Calculated properties

Task: estimate the mBJ result for a neutral P vacancy defect (site 2 of 4) in rhombohedral GaAl$_{5}$P$_{6}$ (R3, #146) (calculated in a cell of 48 atoms) (remark: doubtful).
Answer: total spin magnetic moment of the cell 0.086 Bohr magnetons and largest atomic spin magnetic moment 0.012 Bohr magnetons